{"compound": "ferroelectric LiNbO3", "space_group": "R3c", "system": "(11-20) surface, 7.7 Å film", "method": "PBE0@PBE", "electron affinity [eV]": 3.2, "measured": "LiNbO3 (R3c): electron affinity = 1.5 eV"}